PBEsol at r²SCAN's lattice gives the H–Pd complex (H<sub>i</sub>–Pd<sub>Si</sub>) in Si (charge +1, Cs symmetry) a H–Si bond length at the defect (64-site supercell, single k-point) of 1.653 Å. r2SCAN meta-GGA predicts that the H–vacancy complex (H<sub>i</sub>–V<sub>O</sub>) in HfSiO<sub>4</sub> [I4<sub>1</sub>/amd] (charge +1, Cs symmetry) (remark: the H fills the vacancy) has a length of the defect's H-Si bond of 1.524 Å and a net integrated spin magnetization of 0 μB.